Simulation summary

| Formula | Case | Theory | Remark | Result |
|---|---|---|---|---|
| C-on-Si substitution at the tetragonal-MoSi2(110)/Ru(0001) coincidence interface | 1.24 nm² of interface per solute atom, supercell with 7:19 surface cells, rotation angle 4.2°, in-plane strains in Ru of 1.6% and 1.3% | DFT (r2SCAN) | not checked against measurements; an idealized interface, with no sites tried inside the Ru; the solute relaxes over 1 Å off that site | segregation energy from a substitutional site in bulk MoSi2 (negative if bound) (most stable site) -1.55 eV |
| Ni substituting for Si at the tetragonal MoSi2(110)/Ti-terminated TiN(111) coincidence interface | solute at the most open of the Si sites, 0.71 nm² of interface per solute, matching 4:9 surface unit cells, rotated 0.1°, TiN at 0.9% and 0.6% strain | DFT (r2SCAN) | not checked against measurements; an idealized interface, with no sites tried inside the TiN | segregation energy from a substitutional site in bulk MoSi2 (negative if bound) -0.45 eV |
| substitutional Cu on Si sites at the (114)[1-10] symmetric tilt grain boundary of C11b-MoSi2 | substituted for the most compressed Si atom, one solute atom per 0.81 nm² of grain boundary | DFT (r2SCAN) | not checked against measurements | segregation energy from a substitutional site in bulk MoSi2 (negative if bound) -0.37 eV |
| Si-site Al substitution at the coincidence interface joining tetragonal MoSi2(110) to O-terminated α-quartz-type SiO2(0001) | 1.59 nm² of interface per solute atom, surface cell ratio 9:7, relative rotation 19°, residual SiO2 strain 4.4% / 4% | DFT (PBEsol) | not checked against measurements; an idealized interface, with no sites tried inside the SiO2; the partner has distorted | segregation energy from a substitutional site in bulk MoSi2 (negative if bound) (most stable site) -0.90 eV |